First-principles data

Compound	Space group	System	Method	Bond angle Ga-H-Al [degrees]
alpha-aluminium oxide	R-3c	Ga incorporated on the Al sublattice neighboring interstitial H, charge -1, C3 symmetry, atom: the defect's H, with 1 Ga and 1 Al as neighbours	r2SCAN	180